Calculated properties

Compound	Case	Theory	Remark	Binding energy offset of the cobalt 2p3/2 photoemission peak from the substrate's own peak [eV]
bare Co(0001) slab	surface Co atom (bonded to 9 Co, and to Hf of the adsorbate; 0.2 Å below the adsorbate-free surface's top heavy atom) beside intact adsorbed HfI4, adsorption density 1.19 nm⁻²	RPBE ΔSCF on r2SCAN+rVV10 geometries	its lab check passed, but had no case like this; about the mean of a spin-split line	0.07